* ordered CoTe0.5Se0.5S [Pm], 1/1 superlattice: r2SCAN lattice angle β of the conventional cell 93.84 deg